Computed values

With rev-vdW-DF2 with HSE06 band edges, we obtain for a substitutional bismuth impurity at the lanthanum site (BiLa) in rhombohedral perovskite lanthanum aluminate (Δμ_i = 0 for all elements, relative to the elemental phases) (remark: not checked against measurements) a defect formation energy E^f for a mid-gap Fermi level of 6.43 eV and a preferred defect charge q with the electron chemical potential at mid-gap of 0.00 e.
Calculations on Al on Mg's site next to a vacancy of Mg in MgO (Fm-3m) (charge 0, spin 1/2, about Cs symmetry, nucleus: O with 6 Mg at 2.08 to 2.14 Å, 2.94 Å from the atom with the most spin, mean of 2 alike) with DD-PBE0 on HSE06 geometries (remark: HSE06, which gave the structure, may spread the hole too far; its structure isn't quite that of the measured centre) yield an isotropic part of the ¹⁷O hyperfine tensor of -2.29 MHz, an A_dip(¹⁷O) (A∥ = A_iso + 2A_dip) of -3.90 MHz, a ¹⁷O quadrupolar coupling constant C_Q of -0.57 MHz and a Voronoi spin population of the atom of 0.020 electrons.
With dielectric-dependent r2SCAN hybrid on r2SCAN geometries, we obtain for V on Si's site at the C core of the basal 90° Shockley partial in SiC (P63mc) (4H polytype, Burgers vector 1/3⟨1-100⟩, line along ⟨11-20⟩, glide plane (0001), core structure: glide set, with the single-period reconstruction, one defect per 12.3 Å of line) (remark: the same calculation in r2SCAN missed its lab check in Si) an E_b to the dislocation (q = 0, E_b > 0 attractive) of 1.23 eV.
Calculations on a dangling bond on an As atom bonded to two Ga atoms and one In atom close to the In0.5Ga0.5As(110)/Al2O3 interface (1.1 Å into the In0.5Ga0.5As from interface 2, the lower (110) face of In0.5Ga0.5As against Al2O3, total charge 0, reaction: As-H → bare As + H on a nearby anion) with r2SCAN meta-GGA (remark: one path at one site in one model; an end point may not be fully relaxed; the climb out of an intermediate well exceeds this barrier; more than one step, with one saddle converged; not checked against measurements) yield a reverse reaction barrier of 0.72 eV.
Calculations on an ordered monolayer of the alcohol C10H5F17O (R-OH → RO* + ½ H2, R = 1H,1H,2H,2H-perfluorodecyl) on bare Ni(111) (2.75 molecules per nm², 1 per cell) with r2SCAN+rVV10 on rev-vdW-DF2 geometries (remark: not checked against measurements) yield a ΔE_rxn per molecule (vs uncoated surface + gas, negative if favourable) of -1.63 eV and a work function of the bare surface of 5.01 eV.
Calculations on water-induced Si–Ge bond scission in aqueous Si(OH)2F-GeH3 (a molecular model of SiGe) (microsolvated by 3 additional waters, in pure water, associative channel) with LC-ωPBE-D3(BJ)/SMD//B3LYP-D4 (remark: this method missed its lab check) yield a ΔG of the product complex vs. separated reactants (25 °C) of -85.9 kJ/mol.
With HSE06 hybrid DFT, we obtain for vacant O site near the boundary between non-crystalline ZrO2 and non-crystalline SiO2 (4.1 Å deep in the a-SiO2 layer measured from interface 2, bonded to 2 Si) (remark: one site in one model; a metastable level; this method missed its lab check) an ε(+1/0) − E_VBM, a-ZrO2 of 1.30 eV, a trap level (+1/0) below E_C of a-ZrO2 of 3.76 eV, an ε(+1/0) − E_VBM, a-SiO2 of 1.80 eV and a trap level (+1/0) below E_C of a-SiO2 of 5.67 eV.
With rev-vdW-DF2, we obtain for nitrogen adatom on free-standing single-layer 1T-ZrSe2 a favored charge state with the Fermi energy at the gap centre of 0.00 e.